DFT results

Ti3Mo4RuN8 in Cm, neutral N vacancy (site 3 of 8), 32-atom cell by r²SCAN+D3(BJ)+SOC => near-Fermi-level density of states (DOS, window half-width ≈ 0.4 eV) 0.384 states/eV per atom
tetragonal Ru1 Sn2 in I4/mcm, Fe_Sn defect, 1 of 16 replaced by PBEsol+DMFT => long-time d-shell moment in the paramagnet (maximum over sites) 2.836 μ_B, max. instantaneous d moment 2.954 μ_B
chalcopyrite AgAlTe2, Gd_Ag defect, 1 of 10 replaced by r2SCAN (remark: doubtful: it includes the strain energy of another functional's geometry) => substitution energy E_sub 0.34 eV
Ag1 Nb1 Zr2, slab cut parallel to the (110) plane, roughly 7 Å in thickness, outermost Ag sites occupied by Au by HSE06 => computed bandgap 0.00 eV
NaLa2TlSeS3 in Pm by HSE06 => heat of formation -1.81 eV per atom
Sr2GeO4 in P21/c, S substituting for O (site 1 of 4), 1 in 16 by HSE06 => computed widest band gap in the vicinity of the Fermi level 4.936 eV, computed occupied-unoccupied gap 4.936 eV
tetragonal Lu1 Pd2 Si2 in I4/mmm, neutral V_Pd defect, supercell size: 25 atoms by OFR2 => near-Fermi-level density of states (DOS, window half-width ≈ 0.4 eV) 0.464 states/eV per atom
Co2Pt, (001) film, about 11 Å thick, with Ni for the outermost Co by PBEsol+DMFT => long-time d-shell moment in the paramagnet (maximum over sites) 1.232 μ_B, max. instantaneous d moment 1.764 μ_B, m*/m_band 2.738
Au7Ag5 in C2/m by r2SCAN => lattice parameter along the a axis 12.46 Å, cell length b 4.146 Å, length of lattice vector c 9.082 Å
orthorhombic B3 Cs1 H8 in Cmcm, neutral V_Cs defect, 72-atom cell, μ_i = μ_i(pure element) by HSE06 => formation energy 5.40 eV
trigonal Al1 Ni1 Sc1 in P31m, Ge_Al defect, 1 of 9 replaced by r2SCAN => substitution energy E_sub -0.50 eV
monoclinic ordered Sn0.375Ge0.625Se in Cm by GW (G0W0@HSE06) => computed bandgap 1.32 eV
HfCu2 in P6/mmm, (11-20) surface, 12.7 Å film by PBEsol => near-Fermi-level density of states (DOS, window half-width ≈ 0.2 eV) 0.690 states/eV per atom
Nb4Mn6SiGe in P-3m1 by PBEsol+SOC => near-Fermi-level density of states (DOS, window half-width ≈ 0.4 eV) 1.071 states/eV per atom, maximum local spin moment 1.171 μ_B, magnitude of the largest atomic orbital magnetic moment 0.002 μ_B
In8 S3 Se3 Te2, neutral In_Se defect (site 2 of 3) in a sheet, supercell size: 32 atoms by PBEsol (remark: doubtful) => work function φ 4.42 eV
monoclinic ordered Rb0.4Na0.6Br in C2/m, (010) surface, 6.7 Å thin film by r2SCAN => computed direct gap E_g,dir 3.958 eV
monoclinic Hf5 N6 Y1 in C2/m by BEEF-vdW => near-Fermi-level density of states (DOS, window half-width ≈ 0.4 eV) 0.279 states/eV per atom
Ir in P63/mmc, (0001) surface, 6.6 Å film by r2SCAN => near-Fermi-level density of states (DOS, window half-width ≈ 0.2 eV) 1.532 states/eV per atom
rhombohedral Fe1 Hf2 V3 in R-3m, neutral Vac_Hf defect, supercell size: 24 atoms by SCAN => near-Fermi-level density of states (DOS, window half-width ≈ 0.4 eV) 1.169 states/eV per atom
In5N2As2Sb in Cm, neutral As vacancy (site 2 of 2), 30-atom cell by PBEsol => near-Fermi-level density of states (DOS, window half-width ≈ 0.4 eV) 0.152 states/eV per atom
rhombohedral Co1 F6 In1 in R-3, neutral In_Co defect, supercell size: 32 atoms by PBEsol => near-Fermi-level density of states (DOS, window half-width ≈ 0.4 eV) 0.365 states/eV per atom, spin polarisation near the Fermi level -97.19 %, total magnetization of the cell 12 μ_B, maximum local spin moment 3.083 μ_B
Ta2Ni3Zn in P63/mmc, (10-10) surface, 12.6 Å film by HSE06 => near-Fermi-level density of states (DOS, window half-width ≈ 0.2 eV) 0.653 states/eV per atom
rhombohedral Fe1 Mg2 O6 Ru1 in R3, neutral Ru_Fe defect, supercell size: 40 atoms by HSE06 (remark: doubtful) => computed widest band gap in the vicinity of the Fermi level 0.790 eV, computed occupied-unoccupied gap 0.790 eV, total magnetization of the cell 4 μ_B, maximum local spin moment 4.135 μ_B
Ti7TaC4 in R3m by r2SCAN => lattice parameter along the a axis 6.114 Å, length of lattice vector c 14.93 Å